Simulation summary

At the HSE06 level, Ta5Cr3 in P4/mmm (on the lattice of Ta5Mo3) shows a density of electronic states g(E) within roughly 0.2 eV on either side of the Fermi level of 0.939 states/eV per atom.
At the r2SCAN level, InGa3P4 in P-4m2 (on the lattice of InAl3P4) (remark: doubtful) shows a CBM effective mass of 0.20 mₑ.
At the LDA level, EuNi2Sb2 in I4/mmm shows a density of electronic states g(E) within roughly 0.2 eV on either side of the Fermi level of 0.930 states/eV per atom, a spin polarization ratio near the Fermi energy of 47.72 % and a maximum local spin moment of 6.667 μB.
According to TPSS, AlLaO8Ta2 in I-4 has a reciprocal of the direction-averaged inverse hole effective mass of 1.580 mₑ.
At the r2SCAN+rVV10 level, Mo2Se6W in C2/m shows a calculated bandgap energy of 0.00 eV.
At the LAK level, delta-AuSn (-1% biaxial strain parallel to (0001)) shows a density of electronic states g(E) within roughly 0.2 eV on either side of the Fermi level of 0.338 states/eV per atom, an avg. Fermi velocity v_F of 11.81 10⁵ m/s, an elastic strain energy of 1.342 meV/atom and a direction-averaged in-plane stress σ_ip (positive for tension) of -0.879 GPa.
According to SOGGA11, Ge8V3W in Immm has a density of electronic states g(E) within roughly 0.4 eV on either side of the Fermi level of 0.421 states/eV per atom.
At the PBEsol+DMFT level, FeNi2S4 in C2/m (constrained to the FeV2S4 lattice) shows a calculated bandgap energy of 0.00 eV.
According to r2SCAN, Ba4O12Ru2TaZr in R-3m has an a of 5.880 angstrom, a c of 28.68 angstrom, a mass per unit volume of 7.052 g/cc, a mean distance to the closest neighbouring atom of 2.175 angstrom, a shortest Ta–neighbor distance in the first coordination shell of 2.011 angstrom and a maximum first-shell Ta–neighbour separation r_max of 2.011 angstrom.
According to PBEsol+D3(BJ), BaHIO in P6_3mc has a reciprocal of the direction-averaged inverse hole effective mass of 1.109 mₑ.
According to LDA, C5TiV4 in R-3m has a density of electronic states g(E) within roughly 0.2 eV on either side of the Fermi level of 0.434 states/eV per atom.
At the r2SCAN level, CrF6Na3 in P-31c shows a lowest Γ-point phonon frequency excluding acoustic modes (imaginary reported as negative) of 69.53 cm⁻¹.
According to r2SCAN+D3(BJ), LiNaS4V2 in P-3m1 (constrained to the NaLiTa2S4 lattice) (remark: doubtful: the gap is so narrow that the bands may be inverted) has a reciprocal of the direction-averaged inverse hole effective mass of 1.076 mₑ.
According to vdW-DF3-opt1, Be3Hg2S3Te2 in I-4m2 (remark: doubtful: the gap is so narrow that the bands may be crossed or inverted) has a calculated minimum direct band gap of 0.209 eV.
According to HISS, Cd3Se2Sn2Te3 in C2/m (-0.75% biaxial strain parallel to (001)) has a density of electronic states g(E) within roughly 0.2 eV on either side of the Fermi level of 0.034 states/eV per atom.
At the PBEsol level, BiMgN4SbZn in Pc shows a volume per atom of 14.8 Å³/atom.